Cr2Ti2O7 [P-1] | r2SCAN+U | bulk elastic modulus: 209 GPa
C2CeN2Zr3 [P63mc, #186] | r²SCAN (remark: the magnetic order is undecided) | magnetization M: 0.04 μ_B/atom
AlCu2InSSe3 [P1, #1] | r2SCAN+rVV10 | density: 5.10 g/cm3 | energy above the lowest-energy combination of other phases: 24 meV per atom | cohesive energy: 3.89 eV/atom
Tm2Rh3Ge [R-3m], (01-12) surface | r²SCAN (remark: on (01−12), nearest to Rh) | r²SCAN co-adsorption energy of adjacent CH4 fragments: -0.54 eV